First-principles data

Crystal & Symmetry & Method & Bulk modulus B$_{0}$ [GPa] & measured \\
\hline
Na$_{2}$SnGeBr$_{6}$ & R3, #146 & r²SCAN+rVV10 & 10 & - \\
Mg$_{2}$TiCl$_{6}$ & Pnnm, #58 & r²SCAN+U+rVV10 & 43 & - \\
Y$_{4}$As$_{3}$Se & I4/mmm, #139 & DFT (r2SCAN) & 83 & - \\
NaB5C10N5 & Cm & DFT (r2SCAN) & 131 & - \\
CeHfAsO$_{6}$ & P312, #149 & DFT (r2SCAN) & 152 & - \\
Ti3Ir2ZnC & Fd-3m & DFT (PBEsol) & 229 & - \\
ZrTiNb$_{2}$O$_{6}$N$_{2}$ & P$\bar{1}$, #2 & DFT (r2SCAN) & 226 & - \\
CsIn2Sb2 & Immm & r²SCAN+rVV10 & 21 & - \\
Mn$_{3}$Fe$_{4}$Co$_{8}$Ga & P4/mmm, #123 & DFT (r2SCAN) & 195 & - \\
Pb$_{8}$Ti$_{8}$O$_{23}$ & Pm, #6 & r²SCAN+U & 63 & - \\
KBaTiNbO6 & R3m & DFT (r2SCAN) & 117 & - \\
Ca2Ir2In & Immm & DFT (PBEsol) & 92 & - \\
CoSnNb$_{2}$O$_{8}$ & C2/m, #12 & r²SCAN+U & 179 & - \\
Cs2MgGeTe4 & Fddd & r²SCAN+rVV10 & 13 & - \\
FeTiO$_{3}$ & Cc, #9 & r²SCAN+U & 180 & FeTiO3 (ilmenite, R-3): bulk modulus = 177 GPa (isothermal, K' fixed at 4, high-pressure X-ray diffraction) \\
LiPdGa$_{2}$ & Fm$\bar{3}$m, #225 & DFT (r2SCAN) & 101 & - \\
NaBe$_{6}$Al$_{4}$SbO$_{15}$ & R3m, #160 & DFT (r2SCAN) & 185 & - \\
Zr$_{4}$CN$_{3}$ & P3m1, #156 & DFT (r2SCAN) & 249 & - \\
CuZnO$_{2}$ & C2, #5 & r²SCAN+U & 132 & - \\
tapiolite-(Mn) (MnTa$_{2}$O$_{6}$) & - & r²SCAN+U & 196 & - \\
Ag$_{2}$TiO$_{3}$ & P6$_{3}$cm, #185 & r²SCAN+U & 90 & - \\
NaH & Fm$\bar{3}$m, #225 & r²SCAN+rVV10 & 25 & bulk modulus = 19 GPa (NaCl) \\
Mg2TeSe & P63/mmc & r²SCAN+rVV10 & 59 & - \\
V13O16 & I-43m & DFT (r2SCAN) & 178 & - \\
CuAl2-type Mn$_{2}$B & - & DFT (r2SCAN) & 218 & - \\
ScAl$_{3}$O$_{6}$ & Pbcn, #60 & DFT (r2SCAN) & 163 & - \\
Ni$_{5}$Te$_{4}$ & Pmm2, #25 & DFT (r2SCAN) & 60 & - \\
Mg$_{2}$AgB$_{3}$ & R$\bar{3}$m, #166 & DFT (r2SCAN) & 119 & - \\
MnFeCoSi & P42/mmc & DFT (r2SCAN) & 236 & - \\
Zr$_{5}$N$_{4}$ & P$\bar{3}$m1, #164 & r²SCAN+D4 & 220 & - \\
GeSi$_{4}$O$_{2}$S$_{4}$ & I$\bar{4}$m2, #119 & DFT (r2SCAN) & 42 & - \\
Zn$_{3}$BeSe$_{4}$ & P$\bar{4}$3m, #215 & r²SCAN+rVV10 & 71 & - \\